First-principles data

Calculations on the gas-phase ligand exchange via proton transfer TaCl5 + CH3C(O)OH → Ta(CH3C(O)O)Cl4 + HCl with ωB97M-V//ωB97X-D3(BJ) (remark: this method missed its lab check on transition metals' reaction enthalpies) yield a heat of reaction ΔH at 298 K of -44.4 kJ mol⁻¹, a Gibbs free energy of reaction at 100 °C and 1 bar of -33.4 kJ mol⁻¹, a Gibbs free energy of reaction at 200 °C and 1 bar of -30.4 kJ mol⁻¹, a Gibbs free energy of reaction at 300 °C and 1 bar of -27.5 kJ mol⁻¹ and a Gibbs free energy of reaction at 400 °C and 1 bar of -24.7 kJ mol⁻¹.